Calculated properties

formula; theory; remark; result
cubic LaSe(100) on top of tetragonal Ba2ZrO4(001); r2SCAN+rVV10; this method failed a lab check: work of separation; work of separation per unit area 1.25 J/m2
MgAgAs-type HoAuSn(110) on top of tetragonal CuInSe2(110); r2SCAN+rVV10; -; "work of separation per unit area 1.48 J/m2; shortest interatomic distance across the interface 2.58 Å; interface dipole potential -0.665 eV"
NaCl-type NaH(100) on top of tetragonal SnO2(100); r2SCAN+rVV10; -; "work of separation per unit area 0.369 J/m2; shortest interatomic distance across the interface 2.41 Å; interface dipole potential -1.43 eV"
bct In(110) on top of tetragonal Co2B(101), lattice match 2; r2SCAN+rVV10; -; "work of separation per unit area 2.51 J/m2; shortest interatomic distance across the interface 2.41 Å; CPD -0.535 eV"
hexagonal SrAg5(11-21) on top of M'-type GdTaO4(001); r2SCAN+rVV10; this method failed a lab check: work of separation; work of separation per unit area 0.933 J/m2
Pm-3n Nb3Ge(111) on Fm-3m ZrO2(111); r2SCAN+rVV10; this method failed a lab check: work of separation; work of separation per unit area 1.93 J/m2
F-43m BeSe(111)B on R-3m BaTiF6(11-20), fit 4; r2SCAN+rVV10; -; "work of separation per unit area 0.610 J/m2; shortest interatomic distance across the interface 1.54 Å; interface dipole potential 1.63 eV"
rhombohedral LaCuO2(01-12) on top of hexagonal InN(11-20); r2SCAN+rVV10; -; "work of separation per unit area 1.05 J/m2; shortest interatomic distance across the interface 2.19 Å; interface dipole potential -1.03 eV"
InSe(0001) (P6_3/mmc) on top of cubic BaTe(100); r2SCAN+rVV10; -; "work of separation per unit area 0.294 J/m2; shortest interatomic distance across the interface 3.69 Å; interface dipole potential 0.328 eV"
Pbcn W2C(111) on Pbcn Mo2C(111); r2SCAN+rVV10; -; "work of separation per unit area 6.90 J/m2; shortest interatomic distance across the interface 2.08 Å; CPD 0.308 eV"
orthorhombic Ba5Sb4(201) on top of MgAgAs-type HoAuSn(110), lattice match 2; r2SCAN+rVV10; -; "work of separation per unit area 1.50 J/m2; shortest interatomic distance across the interface 2.78 Å; interface dipole potential -1.77 eV"
α-Al(111) on top of hexagonal Zr3Al3C5(0001); r2SCAN+rVV10; -; "work of separation per unit area 2.04 J/m2; shortest interatomic distance across the interface 2.65 Å; CPD 1.28 eV"